* tetragonal TiW (space group #129): r²SCAN (remark: without LO-TO splitting) highest zone-center phonon frequency 272 cm⁻¹
* triclinic Na2InYIBr5 (space group #1): PET-MAD-S 1.6 (machine-learned potential) shear modulus (Hill average) 5.20 GPa, Young's modulus (Hill average) 14.02 GPa, Poisson's ratio (Hill average) 0.349, longitudinal speed of sound in a polycrystal 2.453 km/s, transverse speed of sound in a polycrystal 1.181 km/s, elastic Debye temperature 121.3 K
* cubic MgLaCu2 (space group #225): r2SCAN-L volume 20.4 Å³ per atom
* TiTaCo2Si2 (space group Amm2): r²SCAN lowest optical phonon at the zone centre (negative if imaginary) 93.51 cm⁻¹
* rhombohedral CdZn3O4 (space group #160), biaxially strained by -2.4% in the (11-20) plane, cell otherwise fixed: HSE (remark: without LO-TO splitting) highest zone-center phonon frequency 628 cm⁻¹
* tetragonal Sr2CaZn (space group #99): HISS computed band gap 0.00 eV
* tetragonal Ba3Cr2S6 (space group #139): PET-OMat-S (machine-learned potential) elastic constant C44 15.15 GPa, Poisson's ratio (Hill average) 0.308, longitudinal speed of sound in a polycrystal 4.369 km/s, transverse speed of sound in a polycrystal 2.303 km/s, elastic Debye temperature 260.2 K
* hexagonal nitrogen (space group #194): LDA lowest optical phonon at the zone centre (negative if imaginary) -61.84 cm⁻¹
* tetragonal Hf2ZrLiN (space group #123): r²SCAN formation energy -0.60 eV per atom
* tetragonal ScPtRhZn (space group #119): PBEsol+DMFT largest lasting moment of a d shell in the paramagnet 0.059 μB, largest instantaneous moment of a d shell 1.124 μB, mass enhancement of the quasiparticles 1.054
* tetragonal Ca6MgCd3In2 (space group #107), at the lattice parameters of Ca6MgCd3Al2: GGA-PBEsol (remark: without LO-TO splitting) highest zone-center phonon frequency 219 cm⁻¹
* tetragonal CdZn2STe2 (space group #119), -1.5% [001] uniaxial strain: r²SCAN (remark: without LO-TO splitting) highest zone-center phonon frequency 255 cm⁻¹
* wurtzite MgTe (space group P63mc), +3% biaxial strain in the (0001) plane, other dimensions held: B1WC computed band gap 3.00 eV [measured: unstrained MgTe (β, wurtzite, P63mc): band gap = 3.49 eV (direct)]
* monoclinic ScYO4 (space group #8): PET-OMat-S+D3(BJ) (machine-learned potential) bulk modulus 163 GPa
* orthorhombic TiIr (space group #65): r²SCAN lattice constant a 5.934 Å, lattice constant b 6.848 Å, lattice constant c 2.922 Å, density 13.43 g/cm³, mean distance to the nearest neighbour 2.656 Å, shortest distance from Ir to another atom 2.656 Å
* monoclinic Cd3Sn2ZnO6 (space group #5): MACE-MPA-0 (machine-learned potential) (remark: without LO-TO splitting) highest zone-center phonon frequency 493 cm⁻¹